First-principles data

| Crystal | System | Theory | Remark | Em (10 Å, from lowest-energy site) [eV] |
|---|---|---|---|---|
| aluminum interstitial in amorphous Ta2O5 | charge state +3, averaged over cells | PBEsol on r2SCAN geometries | not checked against measurements; a learned potential made the glass; a lower path may be missing | 2.65 |
| potassium interstitial in amorphous WO3 | charge state +1, averaged over cells | DD-PBE0 on r2SCAN geometries | not checked against measurements; a learned potential made the glass | 0.69 |
| an extra Rb atom in amorphous Si3N4 | charge +1, mean over cells | r2SCAN+rVV10 on r2SCAN geometries | not checked against measurements; a learned potential made the glass; the guest binds to a flaw of the glass in some cells; a lower path may be missing | 7.03 |
| iridium interstitial in amorphous Al2O3 | charge state 0, averaged over cells | PBEsol on r2SCAN geometries | not checked against measurements; a learned potential made the glass; a lower path may be missing | 2.73 |
| copper interstitial in amorphous GeO2 | charge state 0, averaged over cells | r2SCAN+rVV10 on r2SCAN geometries | not checked against measurements; a learned potential made the glass | 1.70 |
| interstitial Na in organosilicate glass (SiCOH) with CH2 making up a quarter of the inter-silicon bridges | charge state 0, averaged over cells | r2SCAN+rVV10 on r2SCAN geometries | not checked against measurements; the glass is a bond-switching model; charge or spin leaves the guest in some cells | 0.65 |
| iridium interstitial in amorphous HfO2 | charge state 0, averaged over cells | r2SCAN+rVV10 on r2SCAN geometries | not checked against measurements; a learned potential made the glass; a lower path may be missing | 3.06 |
| additional zinc atom in an a-C:H matrix with 36 atomic percent hydrogen | charge state 0, averaged over cells | DFT-r2SCAN | not checked against measurements; the glass is a bond-switching model; a lower path may be missing | 2.10 |